First-principles data

At the DFT (r2SCAN) level, tetragonal Ca2TaPt3Si4 (calcium tantalum platinum silicide) (P-4m2) shows a length of lattice vector a of 4.111 Å and a c-axis lattice parameter of 10.59 Å.

According to DFT-PBEsol, tetragonal La-Au-Ga-Al compound LaAuGa2Al4 (P4/mmm) has an elastic constant C33 of 145.7 GPa, an elastic constant C44 of 61.99 GPa and a Poisson's ratio from the Hill-averaged bulk and shear moduli of 0.297.

According to hybrid DFT (HSE06), titanium substituting for scandium (Ti(Sc)) (site 1 of 3) in rhombohedral scandium(III) sulfide (Sc2S3) (R-3) (site fraction 1/12) has a length of lattice vector a of 6.415 Å, a c-axis lattice parameter of 18.03 Å, an average nearest-neighbor distance at the 6-coordinate dopant site of 2.500 Å and a ΔV_atom/V_atom of -1.607 %.

According to DFT-PBEsol, the (010) facet of monoclinic CuCdGaS3 (copper cadmium gallium sulfide) (Cm) (5.7 Å thick film) has an electron affinity of 4.08 eV.

At the DFT (r2SCAN) level, antimony substituting for gallium (Sb(Ga)) (site 1 of 2) in monoclinic gallium(III) sulfide (site fraction 1/24) shows a substitutional energy of 2.42 eV.

According to DFT-PBEsol, Zr substituting for Y (8-fold site) in Y5Ge3 (P63/mcm) (1 in 20) has a substitutional energy of 0.33 eV.

According to DFT (r2SCAN), a film, in (010) orientation, of Mg-Zn-Al compound Mg2Zn3Al2 (approximately 10 Å thick, indexed in the unit cell of the ordered structure) has an E_vac − E_F of 4.20 eV.

According to hybrid DFT (HSE06), tetragonal Fe-Rh-Zn-In compound FeRh4ZnIn2 (P4/mmm) has a ΔE_f of -0.63 eV/atom.

According to SG4, the (010) facet of orthorhombic TaNiGe (tantalum nickel germanide) (Pnma) (5.6 Å thick film) has a DOS near E_F (about ±0.2 eV) of 0.758 states/eV per atom.

At the optB88-vdW level, the (11-20) surface of MgLuAlO4 (R3m) (5.0 Å film) shows an ionization energy of 5.37 eV.

According to DFT (LDA), the (110) facet of tetragonal Fe-Pt-Ni compound Fe3PtNi2 (P4/mmm) (3.6 Å thick film) (remark: doubtful) has a spin polarization near E_F of -62.55 %.

According to DFT-PBEsol, Ti3Au4 (I4/mmm) has an elastic constant C13 of 134.1 GPa, an elastic constant C33 of 258.7 GPa, an elastic constant C44 of 89.89 GPa, a largest atomic spin magnetic moment of 0.232 μ_B and a Poisson's ratio from the Hill-averaged bulk and shear moduli of 0.340.

At the PBEsol+SOC level, tetragonal ZrMoO4 (zirconium molybdenum oxide) (I4_1/amd) shows a hole effective mass (harmonic mean over directions) of 1.964 m_0, a largest atomic spin magnetic moment of 1.720 μ_B and a largest orbital moment magnitude on any atom of 0.076 μ_B.

According to DFT-PBEsol, the (100) surface of Hf8Sn (I4/mmm) (14.2 Å film) has a mean nearest-neighbour distance of 3.034 Å, a film thickness measured between the outermost atomic centers of 12.38 Å and a min. internuclear distance of 2.961 Å.

At the GAM level, a neutral barium vacancy (V(Ba)) in tetragonal Li-Ba-Bi compound LiBaBi (P4/nmm) (24-atom cell, chemical potentials of the pure elements) (remark: doubtful) shows a defect formation enthalpy ΔH_f of 1.99 eV.

According to DFT (r2SCAN), orthorhombic Ti-Cu-In-Pb compound Ti6Cu4In3Pb3 (Amm2) has a mass per unit volume of 8.754 g/cc, a mean nearest-neighbour distance of 2.713 Å, a length of lattice vector a of 6.207 Å, a unit-cell parameter b of 12.64 Å, a c-axis lattice parameter of 7.288 Å and an average bond length from In to its 12 closest atoms of 2.992 Å.

At the MACE-MPA-0 (machine-learned potential) level, orthorhombic CdMg2O3 (cadmium magnesium oxide) (Cmc2_1) shows an average volume per atom of 13.5 Å³ per atom.

According to DFT (r2SCAN), the (101) facet of tetragonal Ta-Sn compound TaSn2 (I4/mcm) (6.5 Å thick film) (remark: doubtful: the cells may differ in a second way, such as a distortion that only some of them made, so their differences needn't come from the stated change) has a DOS near E_F (about ±0.2 eV) of 0.633 states/eV per atom.

At the DFT (r2SCAN) level, a neutral ruthenium vacancy (V(Ru)) in tetragonal Ru-Co-Ni compound RuCo4Ni2 (I4mm) (35-atom cell, chemical potentials of the pure elements) shows a defect formation enthalpy ΔH_f of 0.31 eV.

At the HSE03 level, the (100) facet of monoclinic Sc5GeSe5 (C2/m) (11.4 Å thick film) (remark: doubtful: it includes the strain energy of another functional's geometry) shows a surface formation energy of 1.28 J/m².

According to DFT-PBEsol, a neutral sulfur interstitial (S(i)) in monoclinic KAgCdS2 (potassium silver cadmium sulfide) (P2/c) (30-atom cell, chemical potentials of the pure elements) has a defect formation enthalpy ΔH_f of 0.63 eV.

At the hybrid DFT (HSE06) level, orthorhombic Co-Pt-Cu compound CoPt3Cu2 (Pmm2) (remark: doubtful: it includes the strain energy of another functional's geometry) shows a ΔE_f of -0.16 eV/atom.

According to DFT-PBEsol, the (311) facet of cubic Rh-Co compound RhCo3 (Pm-3m) (5.4 Å thick film) has a surface formation energy of 2.80 J/m².

At the rev-vdW-DF2 level, zinc substituting for silver (Zn(Ag)) (next to 6 Ag and 6 Pt) in rhombohedral Pt-Ag compound Pt2Ag3 (R-3m) (site fraction 1/21) (remark: doubtful: it includes the strain energy of another functional's geometry) shows a substitutional energy of -0.73 eV.